Computed values

gas-phase reaction Si(OMe)3(OtBu) → Si(OH)(OMe)3 + Me2C=CH2 / transition-state theory on ωB97M-V//PBE0-D3(BJ) (remark: not checked against measurements) / common logarithm of the unimolecular rate coefficient in the high-pressure limit (s⁻¹), 200 °C: -11.3 / common logarithm of the unimolecular rate coefficient in the high-pressure limit (s⁻¹), 300 °C: -6.9 / common logarithm of the unimolecular rate coefficient in the high-pressure limit (s⁻¹), 400 °C: -3.8
H_i in amorphous InGaZnO4 generated with a cooling rate of 270 K/ps, N = 168 atoms, sample 5, E_F − E_CBM = 0, with respect to ½H2 / HSE06 (relaxed in HSE06) (remark: a learned potential made the glass; not checked against measurements) / formation energy of the energetically most favourable site, charge +1: -0.96 eV / formation energy of the charge -1 defect at its most stable site, with only hydrides counted in the -1 state: 0.21 eV
initially bare amorphous Al2O3 surface at an adsorbed HCl coverage of 7.2 nm⁻², reaction HCl(g) → HCl(surface, split or whole), in-plane supercell area: 1.11 nm2 / r²SCAN+rVV10 (remark: not checked against measurements; a rebuilt layer, which a real surface needn't reach; one patch of a glass that a learned potential made) / mean ΔE_rxn from zero up to this coverage: -1.32 eV / average ΔE of reaction over the coverage range from 5.4 per nm² to the present coverage: -0.79 eV
Ti(CH2)Cl3* → TiCl3* + CH2* on Al-terminated γ-TiAl(110) / rev-vdW-DF2 (remark: the saddle has no imaginary mode on a rigid slab) / transition-state Ti–C bond length for the bond being broken: 3.92 Å / Bader charge on the adsorbate in the transition state (net): -2.43 e / ZPE correction to the forward barrier: 0.01 eV
dissociation of adsorbed SiH into adsorbed H and Si on Cu(111) / rev-vdW-DF2 (remark: not checked against measurements) / reaction energy with each species adsorbed separately: 0.19 eV
CuZrGeAs [P4/nmm], relaxed using the r2SCAN functional / r²SCAN + SOC / ρ₀λ product along a (constant mean free path approximation): 29.4 ×10⁻¹⁶ Ω m² / c-axis ρ₀λ figure of merit in the constant-mean-free-path approximation: 85.8 ×10⁻¹⁶ Ω m² / ρλ (constant λ, from direction-averaged σ): 37.7 ×10⁻¹⁶ Ω m²
In2O3 (Ia-3) doped on In sites at an atomic ratio La/(La + In) = 6.25% (1.9×10²¹ cm⁻³), neutral dopant in a periodic supercell, site coordinated by 6 O, undoped r2SCAN lattice parameters, site symmetry 2, without SOC / r²SCAN (remark: not checked against measurements; another form is close in energy, and other methods may prefer it; other states lie between the host-like edges) / calculated gap between occupied and unoccupied bands of the doped supercell at the sampled k-points: 1.875 eV
cluster of 4 Cu atoms on the bare (010) surface of α-MoO3, unreacted adsorbed state / HSE06+D3(BJ)//r²SCAN+rVV10 (remark: the same calculation in r2SCAN+rVV10 missed its lab check; may include a change of the surface itself; the program warned about an electronic state) / energy of the heaped or upright form less the flat-lying form: -0.18 eV